Compound; Symmetry; Functional; Result
NbPdCa2O6; P2_1/m, No. 11; DFT-r2SCAN; "one-dimensional r.m.s. amplitude of vibration of calcium atoms at 0 K 0.049 angstrom; one-dimensional r.m.s. amplitude of vibration of palladium atoms at 0 K 0.031 angstrom; one-dimensional r.m.s. amplitude of vibration of niobium atoms at 0 K 0.032 angstrom; one-dimensional r.m.s. amplitude of vibration of oxygen atoms at 0 K 0.057 angstrom"
SnRh2MgO6; R3, No. 146; DFT-r2SCAN; "one-dimensional r.m.s. amplitude of vibration of magnesium atoms at 0 K 0.049 angstrom; one-dimensional r.m.s. amplitude of vibration of rhodium atoms at 0 K 0.029 angstrom; one-dimensional r.m.s. amplitude of vibration of tin atoms at 0 K 0.030 angstrom; one-dimensional r.m.s. amplitude of vibration of oxygen atoms at 0 K 0.050 angstrom"
ScPSe4; C2/m, No. 12; r2SCAN+rVV10; "one-dimensional r.m.s. amplitude of vibration of scandium atoms at 0 K 0.050 angstrom; one-dimensional r.m.s. amplitude of vibration of phosphorus atoms at 0 K 0.049 angstrom; one-dimensional r.m.s. amplitude of vibration of selenium atoms at 0 K 0.048 angstrom"
AuLaOS; Cmme, No. 67; DFT-r2SCAN; "one-dimensional r.m.s. amplitude of vibration of lanthanum atoms at 0 K 0.034 angstrom; one-dimensional r.m.s. amplitude of vibration of gold atoms at 0 K 0.037 angstrom; one-dimensional r.m.s. amplitude of vibration of oxygen atoms at 0 K 0.058 angstrom; one-dimensional r.m.s. amplitude of vibration of sulfur atoms at 0 K 0.054 angstrom"
Ta5Ge3; I4/mcm; DFT-r2SCAN; "one-dimensional r.m.s. amplitude of vibration of tantalum atoms at 0 K 0.028 angstrom; one-dimensional r.m.s. amplitude of vibration of germanium atoms at 0 K 0.034 angstrom"
Al2Te5; C2/m; r2SCAN+rVV10; "one-dimensional r.m.s. amplitude of vibration of aluminum atoms at 0 K 0.057 angstrom; one-dimensional r.m.s. amplitude of vibration of tellurium atoms at 0 K 0.043 angstrom"
Sr6InCr(BO3)6; R-3; r2SCAN+U; "one-dimensional r.m.s. amplitude of vibration of strontium atoms at 0 K 0.040 angstrom; one-dimensional r.m.s. amplitude of vibration of indium atoms at 0 K 0.033 angstrom; one-dimensional r.m.s. amplitude of vibration of chromium atoms at 0 K 0.036 angstrom; one-dimensional r.m.s. amplitude of vibration of boron atoms at 0 K 0.052 angstrom; one-dimensional r.m.s. amplitude of vibration of oxygen atoms at 0 K 0.058 angstrom"
K2Co(H2P2O7)2·2H2O; P-1, No. 2; r2SCAN+U; "one-dimensional r.m.s. amplitude of vibration of potassium atoms at 0 K 0.069 angstrom; one-dimensional r.m.s. amplitude of vibration of cobalt atoms at 0 K 0.046 angstrom; one-dimensional r.m.s. amplitude of vibration of hydrogen atoms at 0 K 0.130 angstrom; one-dimensional r.m.s. amplitude of vibration of phosphorus atoms at 0 K 0.047 angstrom; one-dimensional r.m.s. amplitude of vibration of oxygen atoms at 0 K 0.067 angstrom"
ordered Sc2Se2.5S0.5; C2/m, No. 12; DFT-r2SCAN; "one-dimensional r.m.s. amplitude of vibration of scandium atoms at 0 K 0.049 angstrom; one-dimensional r.m.s. amplitude of vibration of selenium atoms at 0 K 0.043 angstrom; one-dimensional r.m.s. amplitude of vibration of sulfur atoms at 0 K 0.052 angstrom"
A15 Zr3Au; Pm-3n; DFT-r2SCAN; "one-dimensional r.m.s. amplitude of vibration of zirconium atoms at 0 K 0.038 angstrom; one-dimensional r.m.s. amplitude of vibration of gold atoms at 0 K 0.032 angstrom"
IrSiTe; P2_1/c, No. 14; DFT-r2SCAN; "one-dimensional r.m.s. amplitude of vibration of iridium atoms at 0 K 0.026 angstrom; one-dimensional r.m.s. amplitude of vibration of silicon atoms at 0 K 0.044 angstrom; one-dimensional r.m.s. amplitude of vibration of tellurium atoms at 0 K 0.031 angstrom"
Cu2SiTe2Se; Cmc2_1, No. 36; DFT-r2SCAN; "one-dimensional r.m.s. amplitude of vibration of copper atoms at 0 K 0.052 angstrom; one-dimensional r.m.s. amplitude of vibration of silicon atoms at 0 K 0.051 angstrom; one-dimensional r.m.s. amplitude of vibration of tellurium atoms at 0 K 0.039 angstrom; one-dimensional r.m.s. amplitude of vibration of selenium atoms at 0 K 0.043 angstrom"
AuSr2F6; Cmce, No. 64; DFT-r2SCAN; "one-dimensional r.m.s. amplitude of vibration of strontium atoms at 0 K 0.040 angstrom; one-dimensional r.m.s. amplitude of vibration of gold atoms at 0 K 0.034 angstrom; one-dimensional r.m.s. amplitude of vibration of fluorine atoms at 0 K 0.067 angstrom"
CuLaSe2; P2_1/c, No. 14; DFT-r2SCAN; "one-dimensional r.m.s. amplitude of vibration of lanthanum atoms at 0 K 0.037 angstrom; one-dimensional r.m.s. amplitude of vibration of copper atoms at 0 K 0.055 angstrom; one-dimensional r.m.s. amplitude of vibration of selenium atoms at 0 K 0.042 angstrom"
IrCoCa3O6; C2/c, No. 15; r2SCAN+U; "one-dimensional r.m.s. amplitude of vibration of calcium atoms at 0 K 0.047 angstrom; one-dimensional r.m.s. amplitude of vibration of cobalt atoms at 0 K 0.046 angstrom; one-dimensional r.m.s. amplitude of vibration of iridium atoms at 0 K 0.026 angstrom; one-dimensional r.m.s. amplitude of vibration of oxygen atoms at 0 K 0.059 angstrom"
MnBaGe; P4/nmm, No. 129; DFT-r2SCAN; "one-dimensional r.m.s. amplitude of vibration of barium atoms at 0 K 0.041 angstrom; one-dimensional r.m.s. amplitude of vibration of manganese atoms at 0 K 0.049 angstrom; one-dimensional r.m.s. amplitude of vibration of germanium atoms at 0 K 0.045 angstrom"